DFT results

crystal	symmetry	system	theory	remark	substitutional energy [eV]
Cd$_{2}$HgS$_{2}$Te	P3m1, no. 156	Cl incorporated on the S sublattice (Cl$_{S}$) (next to 3 Cd and 1 Hg), on 1 of 8 sublattice sites	LAK	doubtful: it includes the strain energy of another functional's geometry	0.02